Sc3NiGe2 (Pnma) was studied in r2SCAN meta-GGA, where its volume equals 19 Å³/atom.

Within r2SCAN meta-GGA, Nb₃Sb₃O₁₃ (No. 8) is found to have an energy of formation of -2.2 eV/atom.

Within r2SCAN shifted to the HSE06 gap, LaIrF₇ (lanthanum iridium fluoride) (No. 14) is found to have a calculated onset above band gap of 0.01 eV, an onset of direct absorption at 10 per μm of 2.28 eV, a direct absorption at 589 nm of 0.00 per μm and an efficiency of an ideal solar cell 0.5 μm thick by direct absorption of 7.9 %.

Within r2SCAN meta-GGA, Cu₂PdSe₄ (copper palladium selenide) (No. 74) is found to have an interband ε2 (3 eV) of 6.3 and an interband ε2 (5 eV) of 3.1.